DFT results

According to r²SCAN, Ag_Zn in zincblende ZnSe has an unpaired electron number in the q = 0 state of 1 and an unpaired electron number in the q = -1 state of 0.0.
At the r2SCAN-D4//ωB97X-D3(BJ) level, dissociative electron ionisation of an isolated RuF(CO)4 molecule into RuF(CO)3⁺, neutral CO and 2 outgoing electrons (remark: not checked against measurements) shows a thermochemical onset at 0 K of 9.27 eV.
According to RPBE//rev-vdW-DF2, the reaction AlH2(Cp)* → AlH(Cp)* + H* on Al/Ir-terminated IrAl(110) (remark: the saddle has no imaginary mode on a rigid slab) has an energy of the activated complex relative to the reactant in the gas phase of -2.32 eV.
According to ωB97M-V/SMD//B3LYP-D4, the aqueous cleavage of the Si-O bond of Si(OH)2F-OSiH3 (a cluster model of SiO2) by F⁻ (3 further explicit waters, etchant at 1 mol/L, associative path) (remark: this method missed its lab check) has an electronic energy of the entrance-channel complex relative to the separated-reactant asymptote of -65.7 kJ/mol, an electronic energy of TS1 (Si–F bond formation) relative to the isolated reactants of -56.4 kJ/mol, an electronic energy of the intermediate adduct with respect to the isolated reactants of -83.2 kJ/mol, a relative electronic energy of TS2 (Si-O scission, separated reactants as zero) of -18.4 kJ/mol and a relative electronic energy of the product complex (separated reactants set to zero) of -73.1 kJ/mol.